Calculated properties

- strontium magnesium telluride (SrMg₅Te₆) in C2/m, monoclinic: r2SCAN lowest zone-centre optic mode frequency (negative when imaginary) 53.21 cm^-1
- titanium zinc silicide (TiZn₂Si) in P4/mmm, tetragonal, +2% biaxial strain parallel to (001): MACE-MPA-0 (machine-learned potential) lowest zone-centre optic mode frequency (negative when imaginary) 133.0 cm^-1